formula; case; theory; remark; result
clean NiSi(010) (Pnma setting, b the shortest axis); "surface Ni atom (bonded to 4 Si, and to Cl of the adsorbate; 0.2 Å above the adsorbate-free surface's top heavy atom) beside reacted SiHCl3 (split into Cl2HSi (on Ni and Si) and Cl (on Si)), surface concentration Γ = 0.89 nm⁻²"; r2SCAN ΔSCF on r2SCAN+rVV10 geometries; "its lab check passed, but had no case like this; the thin slab distorts; the surface is metastable, as it has a lower form; its calibration, in a metal, may not carry over; other products may be lower"; Ni 2p3/2 core-level binding energy relative to E_F (calibrated against one experimental peak) 852.83 eV
bare (110) face of NiAl; "surface Ni atom (bonded to H, 6 Al and 4 Ni; 0.2 Å below the adsorbate-free surface's top heavy atom; one of 2 alike) beside reacted AsH3 (split into AsH (on Al and Ni) and 2 × H (on Ni)), surface concentration Γ = 1.08 nm⁻²"; PBEsol ΔSCF on r2SCAN+rVV10 geometries; "its lab check passed, but had no case like this; other products may be lower"; "Ni 2p3/2 core-level binding energy relative to E_F (calibrated against one experimental peak) 852.73 eV; Ni 2p3/2 core-level shift with respect to the substrate line -0.14 eV"